formula; system; theory; result
O-deficient, Er-doped monoclinic Hf0.5Zr0.5O2 (P21/c), 18.8% of cation sites holding Er and 4.69% of O sites empty for charge neutrality; stress-free, one quasi-random Hf13Zr13Er6O61 cell; r²SCAN+rVV10; "mean Bader charge of Er 2.20 e; mean Bader charge of Hf 2.72 e; mean Bader charge of Zr 2.66 e; mean Bader charge of O -1.36 e"
Er-doped tetragonal (P42/nmc) ZrO2 with Er on 6.25% of cation sites and compensating vacancies on 1.56% of O sites; clamped to the polar phase's (111) plane at 0% biaxial strain, in its own lowest orientation, one quasi-random Zr30Er2O63 cell; r²SCAN+rVV10; "mean Bader charge of Er 2.23 e; mean Bader charge of Zr 2.69 e; mean Bader charge of O -1.35 e"
monoclinic (P21/c) Hf0.5Zr0.5O2 with Er on 6.25% of the cation sites and compensating vacancies on 1.56% of the O sites; stress-free, one quasi-random Hf15Zr15Er2O63 cell; r²SCAN+rVV10; "mean Bader charge of Er 2.21 e; mean Bader charge of Hf 2.72 e; mean Bader charge of Zr 2.68 e; mean Bader charge of O -1.35 e"